crystal	symmetry	case	functional	remark	result
AlY6Te2	P-62m, hexagonal	neutral native tellurium interstitial, 27-atom cell	DFT (r2SCAN)	-	largest displacement of a host atom 1.182 Å
AgHgSI	P212121	Br substituting for I, 1 in 8	PET-MAD-S 1.6 (machine-learned potential)	-	substitutional energy -0.25 eV
SnIrSe4	C2/m, monoclinic	-	HSE06+D3(BJ)	-	electronic density of states near the Fermi level (within about 0.4 eV) 0.451 states/eV per atom
CuCoTi2	Fm-3m, cubic	-	DFT (LDA)	-	calculated band gap 0.00 eV
Cs3Bi2Cl9	P321	(10-11) surface, 10.8 Å film	DFT (LDA)	doubtful: it includes the strain energy of another functional's geometry	surface energy γ 0.17 J/m²
Mg3N2	Ia-3, cubic	bromine at the nitrogen position (site 2 of 2), 1 in 16	DFT-PBEsol	-	substitutional energy 3.57 eV
N2SI2	P2_1/c, monoclinic	two-dimensional structure, 1 layer	HSE06+D3(BJ)	-	ionisation energy 6.19 eV
Au3RbSi	R3m, rhombohedral	-	DFT (LDA)	doubtful: it includes the strain energy of another functional's geometry	enthalpy of formation -0.22 eV atom⁻¹